Q: What does vdW-DF give for PtTiHfSe<sub>6</sub> (P3m1) (+4.5% (0001) biaxial strain) (remark: doubtful)?
A: The average DOS within approximately ±0.2 eV of the Fermi level is 0.241 states/eV per atom.

Task: estimate the r2SCAN meta-GGA result for MoAl3 (P4/mmm) (on the lattice of CoAl3).
Answer: average DOS within approximately ±0.2 eV of the Fermi level 0.450 states/eV per atom and mean carrier speed at the Fermi energy 5.942 10⁵ m/s

Q: What does LDA (VWN) give for ZnGeN2 (P-6m2)?
A: The average DOS within approximately ±0.2 eV of the Fermi level is 0.336 states/eV per atom.

Task: estimate the r2SCAN+rVV10 result for SnAgAu<sub>2</sub> (P-6m2) (+1.6% (0001) biaxial strain).
Answer: average DOS within approximately ±0.2 eV of the Fermi level 0.486 states/eV per atom and mean carrier speed at the Fermi energy 7.890 10⁵ m/s

Q: What does DFT (PBEsol) give for RuNb (P-6m2)?
A: The average DOS within approximately ±0.2 eV of the Fermi level is 1.135 states/eV per atom and the mean carrier speed at the Fermi energy is 4.130 10⁵ m/s.

Q: What does r2SCAN meta-GGA give for IrRhAl2 (P4/mmm)?
A: The average DOS within approximately ±0.2 eV of the Fermi level is 0.271 states/eV per atom and the mean carrier speed at the Fermi energy is 4.644 10⁵ m/s.

Task: estimate the DFT (PBEsol) result for Cu<sub>3</sub>NiRu (I4mm) (-2.4% (110) biaxial strain, out-of-plane dimension fixed).
Answer: average DOS within approximately ±0.2 eV of the Fermi level 0.941 states/eV per atom, strain energy per atom 20.37 meV atom⁻¹ and mean in-plane stress (negative in compression) -12.11 GPa

Task: estimate the DFT (PBEsol) result for GeSn<sub>6</sub>C (Pm).
Answer: average DOS within approximately ±0.2 eV of the Fermi level 0.249 states/eV per atom

Q: What does DFT (PBE) give for Al<sub>2</sub>NiNb (Fm-3m) (pressurized to 4.5 GPa)?
A: The average DOS within approximately ±0.2 eV of the Fermi level is 0.994 states/eV per atom and the mean carrier speed at the Fermi energy is 2.822 10⁵ m/s.

Task: estimate the DFT (PBEsol) result for Ga<sub>2</sub>Fe<sub>3</sub>Mn<sub>3</sub> (Amm2).
Answer: average DOS within approximately ±0.2 eV of the Fermi level 0.934 states/eV per atom, near-E<sub>F</sub> spin polarization 33.64 % and max. atomic spin moment m<sub>s</sub> 1.839 μ_B

Q: What does r2SCAN meta-GGA give for InSbSe3 (R3m) (at 8 GPa)?
A: The average DOS within approximately ±0.2 eV of the Fermi level is 0.337 states/eV per atom.

Q: What does DFT (PBEsol) give for Zr4TiN5 (R-3m) (-0.5% biaxial strain in the (0001) plane)?
A: The average DOS within approximately ±0.2 eV of the Fermi level is 0.344 states/eV per atom, the strain energy per atom is 0.943 meV atom⁻¹ and the mean in-plane stress (negative in compression) is -2.459 GPa.

Q: What does GFN1-xTB (tight binding) give for SnGe<sub>7</sub>Si<sub>2</sub> (R3m) (+1.5% (0001) biaxial strain)?
A: The average DOS within approximately ±0.2 eV of the Fermi level is 0.060 states/eV per atom, the strain energy per atom is 4.180 meV atom⁻¹ and the mean in-plane stress (negative in compression) is 1.775 GPa.

Q: What does DFT-LDA give for Ti<sub>2</sub>SiGe (Pmmm) (-1% (001) biaxial strain)?
A: The average DOS within approximately ±0.2 eV of the Fermi level is 0.590 states/eV per atom, the strain energy per atom is 1.929 meV atom⁻¹ and the mean in-plane stress (negative in compression) is -2.207 GPa.

Task: estimate the DFT (PBEsol) result for WZrK<sub>2</sub>O<sub>6</sub> (P4/mmm).
Answer: average DOS within approximately ±0.2 eV of the Fermi level 0.096 states/eV per atom

Task: estimate the DFT (PBEsol) result for Zr<sub>2</sub>Hf<sub>2</sub>C<sub>3</sub>N (R-3m) (+1.2% (0001) biaxial strain).
Answer: average DOS within approximately ±0.2 eV of the Fermi level 0.165 states/eV per atom, strain energy per atom 5.690 meV atom⁻¹ and mean in-plane stress (negative in compression) 6.311 GPa

Task: estimate the DFT-LDA result for Co<sub>2</sub>VGe (Fm-3m) (pressurized to 12 GPa).
Answer: average DOS within approximately ±0.2 eV of the Fermi level 1.339 states/eV per atom, mean carrier speed at the Fermi energy 1.693 10⁵ m/s, near-E<sub>F</sub> spin polarization -16.02 % and max. atomic spin moment m<sub>s</sub> 0.749 μ_B

Task: estimate the DFT-LDA result for ZnCdSi (P-6m2) (pressurized to 8 GPa).
Answer: average DOS within approximately ±0.2 eV of the Fermi level 0.339 states/eV per atom

Q: What does DFT (PBEsol) give for TaSi<sub>3</sub>C<sub>4</sub> (Pm) (in the GeSi<sub>3</sub>C<sub>4</sub> lattice)?
A: The average DOS within approximately ±0.2 eV of the Fermi level is 0.330 states/eV per atom.

Q: What does DFT (PBEsol) give for In2Ga2PSb3 (R3m)?
A: The average DOS within approximately ±0.2 eV of the Fermi level is 0.089 states/eV per atom.

Q: What does PBE+D3(BJ) give for ReMoS<sub>2</sub>Se<sub>2</sub> (P-6m2) (+3.6% (0001) biaxial strain, out-of-plane dimension fixed)?
A: The average DOS within approximately ±0.2 eV of the Fermi level is 0.625 states/eV per atom, the strain energy per atom is 24.68 meV atom⁻¹ and the mean in-plane stress (negative in compression) is 5.383 GPa.

Q: What does r2SCAN+SOC give for PtSn4-type Sn<sub>4</sub>Ir (+0.75% (001) biaxial strain)?
A: The average DOS within approximately ±0.2 eV of the Fermi level is 0.365 states/eV per atom.

Q: What does r2SCAN meta-GGA give for VTaBe<sub>2</sub>C<sub>2</sub> (P-6m2)?
A: The average DOS within approximately ±0.2 eV of the Fermi level is 0.441 states/eV per atom.

Q: What does r2SCAN meta-GGA give for CuCaP (P6<sub>3</sub>/mmc) (-1.5% (0001) biaxial strain) (remark: doubtful)?
A: The average DOS within approximately ±0.2 eV of the Fermi level is 0.096 states/eV per atom.

Task: estimate the DFT-LDA result for BAlNSb (Pmm2) (pressurized to 6 GPa).
Answer: average DOS within approximately ±0.2 eV of the Fermi level 0.214 states/eV per atom and mean carrier speed at the Fermi energy 7.819 10⁵ m/s

Q: What does r2SCAN meta-GGA give for a sheet of TaSnTe4 (remark: doubtful)?
A: The average DOS within approximately ±0.2 eV of the Fermi level is 0.288 states/eV per atom.

Q: What does WC give for WGeSi (Cmcm) (remark: doubtful)?
A: The average DOS within approximately ±0.2 eV of the Fermi level is 0.153 states/eV per atom.

Task: estimate the r2SCAN meta-GGA result for RuTiLa<sub>2</sub>O<sub>6</sub> (P4/mmm).
Answer: average DOS within approximately ±0.2 eV of the Fermi level 0.238 states/eV per atom

Task: estimate the DFT (PBE) result for WAgO<sub>3</sub> (Pm-3m).
Answer: average DOS within approximately ±0.2 eV of the Fermi level 0.223 states/eV per atom, Voigt–Reuss–Hill shear modulus 67.43 GPa, Young's modulus (Voigt–Reuss–Hill average) 183.9 GPa, elastic constant C<sub>11</sub> 424.8 GPa, elastic constant C<sub>12</sub> 124.2 GPa and elastic constant C<sub>44</sub> 36.76 GPa

Q: What does DFT (PBE) give for silicon carbide (SiC) (P-6m2)?
A: The average DOS within approximately ±0.2 eV of the Fermi level is 0.291 states/eV per atom and the mean carrier speed at the Fermi energy is 10.65 10⁵ m/s.

Q: What does DFT (PBEsol) give for Cu<sub>3</sub>Mo (P-6m2)?
A: The average DOS within approximately ±0.2 eV of the Fermi level is 0.639 states/eV per atom and the mean carrier speed at the Fermi energy is 5.200 10⁵ m/s.

Q: What does rVV10 give for Re2SSe3 (P3m1)?
A: The average DOS within approximately ±0.2 eV of the Fermi level is 0.705 states/eV per atom.